crystal & symmetry & system & theory & remark & result \\
\hline
SnAt$_2$ & - & 2D form, two monolayers stacked with a 180° twist, astatine above astatine & HSE & - & valence band maximum below the vacuum level 5.6 eV \\
La2CoPdGe4Si2 & P4mm & 1 + 1 superlattice & r²SCAN & - & calculated bandgap 0.0 eV \\
HfCs$_2$F$_4$Br$_2$ & C2/m & - & PET-MAD-S 1.6+D3(BJ) (machine-learned potential) & doubtful: it relaxed to a cell whose proportions differ from the given one's by over 8% & V/N 26 Å³/atom \\
PbTi$_2$ & Cmcm & - & PET-OMat-S (machine-learned potential) & - & V/N 19 Å³/atom \\
IrSnPb & P4/mmm & 2 + 2 superlattice & r²SCAN & - & mass density 12.47 g cm⁻³; mean nearest-neighbour (NN) spacing 2.787 angstrom; a-axis length 4.603 angstrom; unit-cell parameter c 13.03 angstrom; average bond length from Sn to its 4 closest atoms 2.751 angstrom; average bond length from Pb to its 4 closest atoms 2.892 angstrom \\
FeRu$_2$Sc$_3$ & P4/mmm & - & r²SCAN & doubtful: it includes the strain energy of another functional's geometry & ΔH$_f$ -0.4 eV/atom \\
CuRb$_2$P & Cmcm & - & M08-HX & - & calculated bandgap 3.4 eV \\
FeCoGaGe & P4/nmm & 1 + 1 superlattice & PBEsol+DMFT & - & calculated bandgap 0.0 eV \\
GaInRb$_2$As$_2$H$_2$ & P3m1 & superlattice, 1/1 stacking & r²SCAN & - & V/N 25 Å³/atom \\
VNbZr$_2$C$_2$N$_2$ & Pmm2 & superlattice, 1/1 stacking & TPSS & - & calculated bandgap 0.0 eV \\
Al$_2$Co$_2$Ti & R3m & - & GGA-PBEsol & - & N(E) within ~0.4 eV of E$_F$ 0.996 states/eV per atom; degree of spin polarisation around E$_F$ -15.39 %; highest spin magnetic moment among all atomic sites 0.690 μB \\
Ba$_3$STe$_2$ & P$\bar{3}$m1 & - & HSE & - & ΔH$_f$ -2.1 eV/atom \\
Sc4FeCo & I422 & - & rVV10 & doubtful: it includes the strain energy of another functional's geometry & ΔH$_f$ -0.2 eV/atom \\
Zn$_2$Nb$_3$Ta$_3$ & R32 & superlattice, 1/1 stacking & HSE & - & N(E) within ~0.4 eV of E$_F$ 0.897 states/eV per atom \\
GaWNb & I4mm & - & r²SCAN & doubtful: two programs disagree under PBEsol & 589 nm extinction coefficient 2.828 \\
InAlCu$_{10}$ & P$\bar{6}$2m & superlattice, 2/2 stacking & GGA-PBEsol & - & ΔH$_f$ -0.1 eV/atom \\